{"formula": "GeSi2", "sg": "P3m1, #156", "xc": "GFN1-xTB (tight binding)", "calculated minimum direct energy gap [eV]": 1.095}
{"formula": "ScY3O6", "sg": "R-3, #148", "case": "+2% strain along the [11-20] axis, no transverse cell relaxation", "xc": "HISS", "calculated minimum direct energy gap [eV]": 6.918}